Calculated properties

CsK3Na4Se4 (P-43m) was studied in PBEsol+D3 (remark: doubtful: the cell and its end members may not have kept one structure), where its alloy formation enthalpy from the F-43m parent compounds KNaSe and CsNaSe equals 6.784 meV/atom.